* Ga4 Nb2 Ti1 (space group I4/mmm), neutral v_Ga defect, 28-atom simulation cell: SOGGA density of states within about 0.4 eV of the Fermi level 0.545 states/eV per atom